columbite-type CdO₆Ta₂, face: (1 1 0) | r²SCAN | free energy of the step from OH to O 2.78 eV | free energy of adsorbed OH 1.37 eV
4H-BaMnO₃, u: Mn 0 | r2SCAN+U with 0 eV on Mn | free energy of the step from OH to O 2.10 eV | free energy of adsorbed OH 1.12 eV